r2SCAN predicts that an O vacancy with added NH near the a-SiO2/a-InGaZnO4 interface (0.7 Å into the a-InGaZnO4 from interface 2) (remark: one site in one model; a lower structure may be missing; not checked against measurements) has a NH binding energy (positive = bound) vs. the free radical, charge state +2 before and after of 2.41 eV, an E_bind(NH) (relative to the isolated radical, Fermi energy at the VBM of amorphous InGaZnO4, positive if exothermic) of 2.41 eV, an Eb(NH) (free-radical reference, EF at mid-gap of a-InGaZnO4, positive if bound) of 2.80 eV and a NH binding energy referenced to the isolated radical (EF at the conduction band edge EC of amorphous InGaZnO4, positive if favorable) of 4.31 eV.